hexagonal Ti2Sn in P6_3/mmc, No. 194, Lu atom occupying a Ti lattice site (11-fold site), 4.17% Lu doping by r²SCAN+SOC (remark: doubtful: the average over energy may be far from the value at the Fermi level itself, and can even change the other way) → density of states within about 0.4 eV of the Fermi level 0.816 states/eV per atom
tetragonal MgPd5Ga2 in I4/mmm, No. 139 by HSE06 → density of states within about 0.4 eV of the Fermi level 0.180 states/eV per atom
TiNbWAl9 in Cm by PBEsol → density of states within about 0.4 eV of the Fermi level 0.275 states/eV per atom
orthorhombic Ga5N3Se3 in Pmm2, No. 25 by OFR2 → density of states within about 0.4 eV of the Fermi level 0.067 states/eV per atom